DFT results

At the DFT (PBEsol) level, KGe2H3O5 (P1) shows a formation energy per atom of -1.24 eV/atom. At the DFT-LDA level, CaMg5As4 (P-3m1) shows a formation energy per atom of -0.81 eV/atom. According to r2SCAN meta-GGA, TiTaAu (P4/nmm) has a formation energy per atom of -0.31 eV/atom. At the r2SCAN meta-GGA level, RbKPb2S3 (Cm) shows a formation energy per atom of -0.93 eV/atom. At the r2SCAN meta-GGA level, Sc2InAlGa2N6 (Pm) shows a formation energy per atom of -0.93 eV/atom. According to r2SCAN+rVV10, ZnSiAsP (I212121) (remark: doubtful: it includes the strain energy of another functional's geometry) has a formation energy per atom of -0.32 eV/atom. At the r2SCAN meta-GGA level, PbGeTeO6 (P312) shows a formation energy per atom of -1.44 eV/atom. According to LAK, Hf4CO3 (P4/mmm) has a formation energy per atom of -1.91 eV/atom.